Computed values

compound & symmetry & case & functional & remark & calculated band gap [eV] \\
\hline
yttrium cadmium silicide Y2Cd3Si2 & C2/m & lattice fixed to that of Y2Al3Si2 & r2SCAN+rVV10 & - & 0.00 \\
Ti-Mn-Pt-Zn compound TiMnPtZn & I-4m2 & - & HSE06 & doubtful & 0.39 \\